Computed values

The initial uptake of MoCl5 after the inhibitor butylphosphonic acid (100 Pa; a full layer wherever it stays) on uncovered Mo(110) compared with a SiOCH surrogate, methylated amorphous SiO2 carrying 2.8 Si-bound CH3 and 1.4 OH per nm² (precursor gas at 10 Pa) was studied in transition-state theory on rev-vdW-DF2//r²SCAN+rVV10 (no better than guessing on published processes) (remark: this method missed its lab check on sticking probabilities; first steps on ideal surfaces, not a film's selectivity; one patch of a glass that a learned potential made; the slab may have a lower form; this approach missed its lab check on selectivity), where its log10 of the uptake rate on Mo(110) over that on SiOCH (250 °C) equals -40.5.